Computed values

Compound, Space group, Case, Method, Remark, Result
hydrogen-terminated silicon (100) in the 2×1 reconstruction (one H at each end of every dimer), -, "recoil ejection of SiH from the surface, kick along the outward normal to the group SiH as a whole, which has 3 Si-Si bonds to the surface and whose Si lies 1.39 Å below the highest atom, 1.18 nm² cell at 0 K", r2SCAN, on a coarse k-mesh that may miss the band edges, theoretical band gap of the slab (before the kick) 1.72 eV
clean (0001) facet of Ru, -, "reaction [C2H3O2]* + RuCp2 → C5H5* + [C2H3O2]Ru(C5H5)* (RuCp2 = bis(cyclopentadienyl)ruthenium) at a full inhibitor layer of acetic acid (bound by AcOH → C2H3O2* + ½ H2; 7.6 per nm²), 1.57 nm² cell, gas at 10 Pa", transition-state theory on r2SCAN+rVV10, "not checked against measurements; from a constrained structure, not a true saddle; with estimated vibrations", Arrhenius activation energy of the reaction from the adsorbed state (250 °C) 5.89 eV; log10 of the prefactor of the reaction from the adsorbed state in s⁻¹ (250 °C) 12.1; log10 of the rate constant of the reaction from the adsorbed state in s⁻¹ (250 °C) -44.7; log10 of the reaction probability per collision (250 °C) -58.4
alpha-Al2O3, R-3c, "Rh on Al's site, net spin 1 μB at charge +1 and 0 μB at charge 0", DD-r2SCAN, -, transition level above valence band (+1/0) 2.43 eV; transition level below conduction band (+1/0) 7.71 eV
bare TiN(100), -, "reaction MoO2Cl2 → MoO2Cl* + Cl* at a full inhibitor layer of aniline (bound by aniline → C6H6N* + ½ H2; 4.5 per nm²), less one molecule per cell,, 1.78 nm² cell", rev-vdW-DF2//r2SCAN+rVV10, not checked against measurements, "transition-state energy (relative to the separated reactants) -2.74 eV; activation barrier (from the adsorbed state) 0.72 eV; shift of the transition-state energy by the inhibitor (inhibited less uninhibited surface, each at its best site) 0.51 eV; reaction energy (from the separated reactants to the adsorbed products) -2.74 eV"
O_i in a-Ga-Zn-O (Ga:Zn = 1:5), -, "at a site where it rests at charge 0 as a peroxide ion, with O bonded to Ga at 1.94 Å, Zn at 2.05 Å, Zn at 2.23 Å, and O bonded to Zn at 1.97 Å, Zn at 2.14 Å, Fermi level at the conduction band minimum, against ½O2", HISS, "a learned potential made the glass; not checked against measurements, and a related check on crystals missed; one site in one model", formation energy (charge 0) 0.81 eV; formation energy (charge -2) -2.06 eV
amorphous SiO2 with 4.1 OH per nm², -, "reaction O-H* + O-Si(OEt)3* → (O)2Si(OEt)2* + EtOH (later ligand exchange; following O-H* + Si(OEt)4 → O-Si(OEt)3* + EtOH; the grafted Si is bonded to one O of the surface), 1.45 nm² cell", ωB97M-V//r2SCAN+rVV10, r2SCAN+rVV10 missed its lab check on barriers; one patch of a glass that a learned potential made, activation barrier 1.38 eV; reverse barrier (from the adsorbed products) 0.88 eV
amorphous Ga-Zn-O with Ga:Zn = 2:1, -, "O atom (bonded to 3 Ga; 3.23 Å from the defect) at an O vacancy holding one H (charge +1; as H on metal; the missing O was bonded to 2 Ga and 1 Zn; nearest metals Ga at 1.8 Å, Zn at 2.2 Å, Ga at 2.8 Å, Ga at 3.1 Å and Ga at 3.3 Å)", r2SCAN, "not checked against measurements; a learned potential made the glass; without the cell's charged background, about 0.2 eV higher per unit of positive charge; with the core hole its sign may differ", initial-state O 1s binding-energy shift (relative to its element's mean in the defect-free film) 0.80 eV; initial-state O 1s binding-energy shift (relative to the same atom without the defect) 0.30 eV
"aqueous conversion of [Cu(C2H4N4)(H2O)2]⁺ (T-shaped, singlet, ligand bound by 1 ring N, protonated at ring N) to [Cu(C2H4N4)(H2O)]⁺ (linear, singlet, ligand bound by 1 ring N, protonated at ring N)", -, "balanced by liquid water; ligand, in any protonation state: 3-amino-1,2,4-triazole", r2SCAN-D4/SMD//B3LYP-D4 with no outer waters, not checked against measurements, standard Gibbs energy change at 25 °C -0.1 kJ/mol
gas-phase reaction Y(NMe2)3 → YH(NMe2)2 + MeN=CH2, -, -, r2SCAN-D4//PBE0-D3(BJ), not checked against measurements; the saddle lies below the separated products, activation enthalpy at 298 K (one step) 96.0 kJ/mol
a-InGaZnO4:H_i, -, mean over 10 sites with 1 In + 1 Zn around the site, HSE06, a learned potential made the glass; not checked against measurements; in r2SCAN it would probably ionise first at some sites, "lowest single-hop barrier (charge -1, H moves among the metals) 0.89 eV"
aqueous-phase conversion of [Sn(OH)(H2O)3]⁺ to [Sn(OH)2(H2O)] with release of H2O and H⁺, -, -, ωB97M-V/SMD//B3LYP-D4 with no outer waters and a literature proton hydration energy, this method missed its lab check; the method's mean absolute error on like measurements is 4.1 log units, pKa at 25 °C 1.3; standard Gibbs energy of reaction at 25 °C 7.6 kJ/mol
the reaction Mo((CH3)3CN)2(N(CH3)2)2(NH2)* → Mo((CH3)3CN)2(N(CH3)2)2* + NH2* on Mo/N-terminated β-Mo2N(001), -, -, r2SCAN+rVV10//rev-vdW-DF2, the same calculation in rev-vdW-DF2 missed its lab check, activation barrier from the adsorbed reactant 0.44 eV
the gas-phase ligand exchange RhCl(CO)2 + SiH2Cl2 → RhH(CO)2 + SiHCl3, -, -, transition-state theory with Eckart tunneling on r2SCAN-D4//ωB97X-D3(BJ), "not checked against measurements; overstated, as the saddle lies below the reactants", "log10 of the rate constant in cm³ molecule⁻¹ s⁻¹ (100 °C, high-pressure limit) -9.8; log10 of the rate constant in cm³ molecule⁻¹ s⁻¹ (200 °C, high-pressure limit) -10.1; log10 of the rate constant in cm³ molecule⁻¹ s⁻¹ (300 °C, high-pressure limit) -10.8; log10 of the rate constant in cm³ molecule⁻¹ s⁻¹ (400 °C, high-pressure limit) -11.4"
"CF3COOH on amorphous Si3N4 bearing NH2 and NH at 4.3 and 4.3 per nm², respectively", -, "coverage 0.86 per nm², intact", r2SCAN+rVV10, "one small patch, and a learned potential made the glass; the surface is metastable, as it has a lower form; at best metastable, as a reacted form is lower in r2SCAN+rVV10", "shortest hydrogen bond (O-H···N, from the adsorbate's H to the acceptor) 1.54 Å; largest change in O-H bond length on adsorption 0.100 Å; largest change in C-O bond length on adsorption -0.040 Å; largest change in C-F bond length on adsorption 0.012 Å"
elementary step cyclo[C(CCH2)CHCH(O)CHCHCH]* + O* -> cyclo[C(CCH)CHCH(O)CHCHCH]* + OH* on the Mo(111) surface, -, -, RPBE//rev-vdW-DF2, -, activation barrier from the separately adsorbed reactants 0.95 eV
a free-standing (111) film of 3 cation layers cut from cubic (Fm-3m) HfO2, -, "bare, held to its symmetry", LDA on r2SCAN+rVV10 geometries, not checked against measurements, energy of the crystal that it was cut from relative to the bulk monoclinic (P21/c) phase 166.0 meV per cation
amorphous In-Zn-O with In:Zn = 1:1, -, "Zn atom (bonded to 4 O; 2.76 Å from the defect) at interstitial H (charge -1; as H on metal; nearest metals In at 2.0 Å, In at 2.0 Å, Zn at 2.8 Å, In at 2.9 Å and In at 3.8 Å)", HSE06 on r2SCAN geometries, such values missed their lab check; a learned potential made the glass; usually not the lowest form at this charge, quadrupole coupling C_Q of ⁶⁷Zn -21.2 MHz
cubic diamond (carbon), -, "Zn in an interstitial position (Zn(i)), charge -1, 1 unpaired electron, no free-carrier scattering, 1e20 defects/cm³, 300 K, relaxation-time approximation", r2SCAN + T-matrix and Boltzmann transport, this method missed its lab check on dopants that give free carriers; leaves out scattering by the defect's spin or reorientation, phonon frequency (below which 50% of the heat is carried) 5.0 THz; phonon mean free path (below which 50% of the heat is carried) 840 nm
Mo-for-Si substitution in a freestanding monolayer of MoSi2N4, -, -, HSE06, a charge is only barely stable, most stable charge with Fermi level in mid gap 0.00 e; highest stable charge 1 e; lowest stable charge -1 e
gas-phase dissociation Te(OH)(OEt) → Te(OH) + OEt, -, -, B2GP-PLYP-D3(BJ)//ωB97X-D3(BJ), not checked against measurements; a structure keeps a stray imaginary mode, bond dissociation energy at 0 K 2.38 eV
isolated neutral Si–Ar atom pair, -, "lowest electronic state found, relative to the separate atoms", scalar-relativistic LDA, not checked against measurements, interaction energy (1 Å apart) 77.57 eV; interaction energy (1.1 Å apart) 51.38 eV; interaction energy (1.2 Å apart) 33.53 eV; interaction energy (1.3 Å apart) 21.75 eV; interaction energy (1.4 Å apart) 14.09 eV; interaction energy (1.5 Å apart) 9.125 eV
amorphous SiO2 on amorphous InGaZnO4, -, Si atom (bonded to 3 O at 1.64 to 1.68 Å and 1 N at 1.69 Å; bonded to the added N; at the interface) at an O vacancy with added N (charge -1; 0.9 Å into the amorphous InGaZnO4 from the interface) in a stack, r2SCAN ΔSCF on HSE06 geometries, atoms' shifts narrowly missed their lab check; one small model of the interface; the frozen core made Si's shifts 12% too large in test molecules, core-level Si 2p binding-energy shift (relative to the mean line inside the amorphous SiO2 without the defect) -1.62 eV
the aqueous cleavage of the Si-O bond of Si(OH)2(O⁻)-OSiH3 (a cluster model of SiO2 in an alkali) by HF with H3O⁺, -, "3 further explicit waters, etchant at 1 mol/L, its parts already together, associative path", r2SCAN-D4/SMD//B3LYP-D4, "this method missed its lab check; in ωB97M-V/SMD it lies below a neighboring minimum, so is no barrier from that side", "Gibbs energy of the third transition state relative to the separated reactants (Si-O breaks, 25 °C) -51.6 kJ/mol"
isolated neutral K–Bi atom pair, -, "lowest electronic state found, relative to the separate atoms", scalar-relativistic LDA, "not checked against measurements; lacks spin-orbit coupling, which matters here", interaction energy (1.8 Å apart) 9.287 eV; interaction energy (2 Å apart) 4.152 eV; interaction energy (2.2 Å apart) 1.737 eV; interaction energy (2.4 Å apart) 0.408 eV; interaction energy (2.6 Å apart) -0.468 eV; interaction energy (2.8 Å apart) -1.080 eV
"one Sr atom on a perfect, vacancy-free 1T-PtS2 ML sheet (freestanding)", -, -, RPBE on r2SCAN+rVV10 geometries, not checked against measurements; assumes that the spin changes freely, barrier to pass through the sheet from where it lands 3.54 eV; barrier to pass through the sheet from its deepest site 3.74 eV
the reaction Ti(N(CH3)2)4* → Ti(CH3NCH2)(N(CH3)2)3* + H* on Si-terminated C54-TiSi2(111) precovered with 8.8 Si per nm², -, 1.82 nm² cell, harmonic transition-state theory on RPBE//rev-vdW-DF2, "the barrier may be far too high, as the path may not begin at the reactant's lowest pose; the search may have missed a lower arrangement of the layer; may be too fast, as any rise to the separated fragments isn't counted; the reactant is unbound in this method, so this means little", log10 of the forward rate constant in s⁻¹ (200 °C) 4.5; log10 of the forward rate constant in s⁻¹ (300 °C) 6.2; log10 of the forward rate constant in s⁻¹ (400 °C) 7.4
4H-SiC, P63mc, "interstitial O next to interstitial O, in its lowest form at each charge", r2SCAN, not checked against measurements, lowest principal value of the elastic dipole (positive if it expands the crystal) (charge 0) 17.1 eV; middle principal value of the elastic dipole (positive if it expands the crystal) (charge 0) 17.1 eV; highest principal value of the elastic dipole (positive if it expands the crystal) (charge 0) 36.3 eV
H interstitial in amorphous In-Ga-Zn-O (In:Ga:Zn = 2:2:1), -, -, r2SCAN, a learned potential made the glass; not checked against measurements; the RPA puts such levels lower in energy, "standard deviation over sites of the transition level (+1/-1, counting only the hydride at -1) 0.24 eV"
indium monoantimonide, -, "Ni dopant on an In site (NiIn), with the pure elements as reservoirs", r2SCAN+rVV10 with HSE06 band edges, an unsure finite-size correction; not checked against measurements, formation energy with Fermi level in mid gap 1.74 eV; most stable charge with Fermi level in mid gap -1 e
Σ53 (950)[001] symmetric tilt grain boundary in bcc Ta, -, -, PBEsol, not checked against measurements; may depend on the cell's size, work of separation 4.05 J/m²
Zr2Ga, I4/mcm, r2SCAN structure, PBEsol, -, "product ρλ of resistivity and mean free path (constant mean free path, along a) 14.5 ×10⁻¹⁶ Ω m²; product ρλ of resistivity and mean free path (constant mean free path, along c) 9.09 ×10⁻¹⁶ Ω m²; product ρλ of resistivity and mean free path (constant mean free path, from the conductivity's mean over directions) 12.1 ×10⁻¹⁶ Ω m²"
the gas-phase dissociative ionization e⁻ + YCl → Y⁺ + Cl + 2 e⁻, -, -, B2GP-PLYP-D3(BJ)//ωB97X-D3(BJ), not checked against measurements; a ground state's spin is unsure, thermochemical threshold energy at 0 K 11.42 eV